Q: What does PBE give for TaPt (space group Cmcm)?
A: The calculated electronic band gap is 0.00 eV.
In experiments on TaPt (phase not stated), the band gap is 0 eV (a metal, no gap).

Task: estimate the PBEsol result for FeGe2 (space group I4/mcm).
Answer: atomic volume 13.7 Å^3/atom